{"compound": "bare iridium(111)", "system": "reaction [C5H14NSi]* + Hf(NMe2)4 → NMe2* + [C5H14NSi]Hf(NMe2)3* (Hf(NMe2)4 = tetrakis(dimethylamido)hafnium) at a full inhibitor layer of (dimethylamino)trimethylsilane (bound by SiMe3(NMe2) → SiC5H14N* + ½ H2; 1.9 per nm²), 1.59 nm² cell", "method": "r2SCAN+rVV10", "partial charge of the reacting Ir atom at the transition state from Bader analysis [e]": 0.05, "partial charge of the reacting Hf atom at the transition state from Bader analysis [e]": 2.41}